Computed values

DFT-r2SCAN gives ZrTi3S7O (space group Cm) (remark: doubtful: it includes the strain energy of another functional's geometry) an energy of mixing from ZrTi3O8 and ZrTi3S8 in the Cm structure of 34.12 meV/atom.